First-principles data

crystal & symmetry & functional & incompressibility [GPa] & observed \\
\hline
Cu2MgSnS2Se2 & C2 & SevenNet-l3i5 (machine-learned potential) & 59 & - \\
Ge$_3$HfO$_8$ & P2/m & PBEsol & 230 & - \\
intermetallic TiIn & P4/mmm & PBEsol & 109 & - \\
silver indium telluride AgInTe$_2$ & R3m & vdW-DF-cx & 43 & AgInTe2 (chalcopyrite, I-42d): bulk modulus 29.6 GPa \\
InGaAl2P2Sb2 & Pm & HISS+SOC & 70 & - \\
potassium thallium lead bromide KTlPb$_2$Br$_6$ & R3 & PBEsol & 20 & - \\
Sc2Co3Ir & R-3m & HSE06 & 193 & - \\
copper chromium sulfide Cu$_2$CrS$_4$ & P$\bar{4}$2m & rVV10 & 32 & - \\